Computed values

RbScSe2 [R-3m]; DFT (r2SCAN); mean atomic volume 28 Å³/atom
Pd3PtAl8 [Pm-3m]; DFT (r2SCAN); excess enthalpy over a mechanical mixture of Fm-3m PdAl2 and Fm-3m PtAl2 1.630 meV per atom
BaO4Br2 [Ccce]; MACE-MPA-0+D3(BJ) (machine-learned potential); mean atomic volume 21 Å³/atom
LaCN2Br [P2_1/m], on the lattice of LaCN2Cl; DFT (PBEsol); static k value 13